Simulation summary

Formula; Symmetry; System; Method; Remark; Result
AgC4N3; Ima2; +1.6% biaxial strain in the (010) plane; r2SCAN+D3(BJ); -; "energy relative to the unstrained structure 1.727 meV/atom; average in-plane normal stress (+ tensile, − compressive) 1.282 GPa"
V2Pd3; I4/mmm; +3% uniaxial strain along [110], other dimensions held; PET-MAD-S 1.6 (machine-learned potential); -; "energy relative to the unstrained structure 9.541 meV/atom; uniaxial normal stress (compression negative) 6.998 GPa"
trigonal AlGaP2; P3m1, trigonal; under biaxial strain of +1% in the (0001) plane; PET-MAD-S 1.6 (machine-learned potential); -; "energy relative to the unstrained structure 2.380 meV/atom; average in-plane normal stress (+ tensile, − compressive) 1.838 GPa"
triclinic Nb3TaP8; P1, triclinic; under biaxial strain of +2.4% in the (001) plane; DFT-PBEsol; -; "energy relative to the unstrained structure 17.26 meV/atom; average in-plane normal stress (+ tensile, − compressive) 7.173 GPa"
tetragonal MnKF3; I4/mcm, tetragonal; +1.5% [001] uniaxial strain; PET-OMat-S+D3(BJ) (machine-learned potential); not the ground state; "energy relative to the unstrained structure 0.915 meV/atom; uniaxial normal stress (compression negative) 1.277 GPa"
monoclinic W2S3; P21/m, monoclinic; under biaxial strain of +0.5% in the (001) plane; PET-OMat-S (machine-learned potential); -; "energy relative to the unstrained structure 0.484 meV/atom; average in-plane normal stress (+ tensile, − compressive) 0.948 GPa"
rhombohedral AlIn4P4Sb; R3m, rhombohedral; +1% [0001] uniaxial strain; MACE-MPA-0 (machine-learned potential); -; "energy relative to the unstrained structure 0.732 meV/atom; uniaxial normal stress (compression negative) 0.863 GPa"
cubic CoMo15; Pm-3m, cubic; -0.75% [111] uniaxial strain; EAM (force field); -; "energy relative to the unstrained structure 0.800 meV/atom; uniaxial normal stress (compression negative) -2.228 GPa"
rhombohedral Al4CuCoTi2; R-3m, rhombohedral; under biaxial strain of +1% in the (11-20) plane; EAM (force field); -; "energy relative to the unstrained structure 0.700 meV/atom; average in-plane normal stress (+ tensile, − compressive) 0.709 GPa"
rhombohedral Ga5In2PSb6; R3m, rhombohedral; +2.4% [0001] uniaxial strain; N12; -; "energy relative to the unstrained structure 4.516 meV/atom; uniaxial normal stress (compression negative) 2.158 GPa"
trigonal CdPb5SeTe5; P3m1, trigonal; under biaxial strain of -0.8% in the (0001) plane; PET-OMAD-S (machine-learned potential); -; "energy relative to the unstrained structure 0.591 meV/atom; average in-plane normal stress (+ tensile, − compressive) -0.373 GPa"
monoclinic Mo8W2Nb; C2/m, monoclinic; (010) biaxial strain, ε∥ = -2.4%, ε⊥ = 0; SevenNet-0 (machine-learned potential); -; "energy relative to the unstrained structure 32.33 meV/atom; average in-plane normal stress (+ tensile, − compressive) -14.07 GPa"
Pt4CoCuAl6; I4/mmm; -0.5% biaxial strain in the (001) plane; PET-OMAD-S (machine-learned potential); -; "energy relative to the unstrained structure 0.235 meV/atom; average in-plane normal stress (+ tensile, − compressive) -0.523 GPa"
CdBr2; -; 2D form, in-plane uniaxial ε = -1%, ⊥ shortest lattice translation; BLYP; -; "energy relative to the unstrained structure 0.468 meV/atom; uniaxial stress (tension positive) -0.199 N/m"
rhombohedral CaSrNaKI6; R3, rhombohedral; +1% [11-20] uniaxial strain; SevenNet-l3i5 (machine-learned potential); -; "energy relative to the unstrained structure 0.142 meV/atom; uniaxial normal stress (compression negative) 0.101 GPa"
tetragonal Ga6InP7; I-4m2, tetragonal; under biaxial strain of +2% in the (110) plane; GFN1-xTB (tight binding); -; "energy relative to the unstrained structure 5.836 meV/atom; average in-plane normal stress (+ tensile, − compressive) 1.999 GPa"
trigonal TiTlLiF6; P312, trigonal; under biaxial strain of -1.5% in the (0001) plane; SevenNet-0 (machine-learned potential); -; "energy relative to the unstrained structure 1.140 meV/atom; average in-plane normal stress (+ tensile, − compressive) -0.732 GPa"
monoclinic Bi2InAu2; P21/m, monoclinic; under biaxial strain of +1.6% in the (100) plane; DFT-PBEsol; -; "energy relative to the unstrained structure 3.699 meV/atom; average in-plane normal stress (+ tensile, − compressive) 1.422 GPa"
monoclinic Si3C4; C2/m, monoclinic; +4.5% shear, axes [100] and [010]; Tersoff (force field); -; "energy relative to the unstrained structure 26.61 meV/atom; shear stress component 19.59 GPa"
AgNi2VS4; P-42m; +1% biaxial strain in the (001) plane; MACE-MPA-0 (machine-learned potential); -; "energy relative to the unstrained structure 0.961 meV/atom; average in-plane normal stress (+ tensile, − compressive) 0.735 GPa"
reidite (ZrSiO4); -; under biaxial strain of -0.75% in the (110) plane; CHGNet 0.3.0 (machine-learned potential); -; "energy relative to the unstrained structure 1.386 meV/atom; average in-plane normal stress (+ tensile, − compressive) -2.927 GPa"
trigonal AlGa3TeSe3; P3m1, trigonal; (0001) biaxial strain, ε∥ = +1.5%, ε⊥ = 0; r2SCAN+D3(BJ); -; "energy relative to the unstrained structure 4.025 meV/atom; average in-plane normal stress (+ tensile, − compressive) 1.690 GPa"
orthorhombic PtIrRuMo3; Amm2, orthorhombic; -1.2% [001] uniaxial strain; PET-OMat-S (machine-learned potential); -; "energy relative to the unstrained structure 1.671 meV/atom; uniaxial normal stress (compression negative) -3.017 GPa"
monoclinic HfHg3Se2Br6; P21/c, monoclinic; +3.38% shear, axes [100] and [010]; DFT-r2SCAN; -; "energy relative to the unstrained structure 1.410 meV/atom; shear stress component 0.428 GPa"
pyrite-type PbO2; Pa-3, cubic; +4.5% [001] uniaxial strain; DFT-r2SCAN; -; "energy relative to the unstrained structure 10.92 meV/atom; uniaxial normal stress (compression negative) 6.217 GPa"
trigonal TaSiGe; P3112, trigonal; -2.4% [0001] uniaxial strain; PET-OMAD-S (machine-learned potential); -; "energy relative to the unstrained structure 9.146 meV/atom; uniaxial normal stress (compression negative) -8.255 GPa"
Na3AuTe2; I4132; +2.4% uniaxial strain along [111]; DFT-PBEsol; -; "energy relative to the unstrained structure 0.973 meV/atom; uniaxial normal stress (compression negative) 0.519 GPa"
trigonal SiC; P3m1, trigonal; +2.25% shear, axes [11-20] and [0001]; Tersoff (force field); -; "energy relative to the unstrained structure 2.611 meV/atom; shear stress component 3.588 GPa"
trigonal SnCdPbTe3; P3m1, trigonal; (0001) biaxial strain, ε∥ = +3.6%, ε⊥ = 0; DFT-r2SCAN; -; "energy relative to the unstrained structure 20.39 meV/atom; average in-plane normal stress (+ tensile, − compressive) 2.531 GPa"
orthorhombic Mg6Pb2Se4Te3S; Fmm2, orthorhombic; under biaxial strain of -3% in the (001) plane; CHGNet 0.3.0 (machine-learned potential); -; "energy relative to the unstrained structure 2.862 meV/atom; average in-plane normal stress (+ tensile, − compressive) -0.519 GPa"
ScHI2; R3m; +1.5% shear strain between [1-100] and [0001]; rVV10; -; "energy relative to the unstrained structure 0.134 meV/atom; shear stress component 0.122 GPa; mh* (harmonic average over directions) 1.253 m_0"
tetragonal FeSc2Mg; P4/mmm, tetragonal; under biaxial strain of -2% in the (001) plane; AM05; -; "energy relative to the unstrained structure 5.916 meV/atom; average in-plane normal stress (+ tensile, − compressive) -2.305 GPa"